Simulation summary

## TaVSi2P2 in P4mm
HSE06 results
volume: 13.9 Å³ per atom

## NaGeP in P63mc, No. 186, (11-20)-oriented surface, 10.9 Å film
HSE06 results
theoretical smallest direct gap: 1.133 eV